the gas-phase abstraction Hf(CH3O)4 + Br → Hf(CH3O)3(HCHO) + HBr; ωB97X-D3(BJ); Hirshfeld charge on the Hf in the first product: 0.89 e; Br-H distance (new bond in the second product): 1.42 Å; Br-H Mayer bond order (new bond in the second product): 0.99; Hirshfeld charge on the Br in the second product: -0.10 e